(110) cubic IrYb surface (space group Pm3̄m), 11.6 Å thick film / N12 (remark: 4f levels left out) / calculated bandgap energy: 0.00 eV